When an O atom (bonded to 1 In and 2 Zn; to 2 In and 2 Zn without the defect; 3.97 Å from the defect) at an O vacancy (charge +2; the missing O was bonded to 1 Ga and 3 Zn; nearest metals Zn at 2.1 Å, Zn at 2.1 Å, Ga at 2.1 Å, Zn at 2.3 Å and Ga at 3.1 Å) in amorphous form of InGaZnO$_4$ is calculated with DFT-r2SCAN (remark: such values missed their lab check; a learned potential made the glass), the ¹⁷O quadrupole coupling C_Q (eQV_zz/h) is 5.18 MHz and the asymmetry parameter of the nuclear quadrupole interaction is 0.42.